Computed values

a free pair of neutral krypton and cadmium atoms (lowest state found, classical two-body scattering using the repulsive portion of V(R), COM collision energy) was studied in scalar-relativistic r2SCAN (remark: not checked against measurements), where its momentum-transfer cross section (at 100 eV) equals 4.93 Å², its momentum-transfer cross section (at 300 eV) equals 3.10 Å², its momentum-transfer cross section (at 1000 eV) equals 1.74 Å² and its momentum-transfer cross section (at 3000 eV) equals 0.907 Å².
a free pair of neutral hydrogen and tungsten atoms (lowest state found, classical two-body scattering using the repulsive portion of V(R), COM collision energy) was studied in scalar-relativistic PBE0 (remark: not checked against measurements), where its momentum-transfer cross section (at 100 eV) equals 1.19 Å², its momentum-transfer cross section (at 300 eV) equals 0.582 Å², its momentum-transfer cross section (at 1000 eV) equals 0.225 Å² and its momentum-transfer cross section (at 3000 eV) equals 0.0834 Å².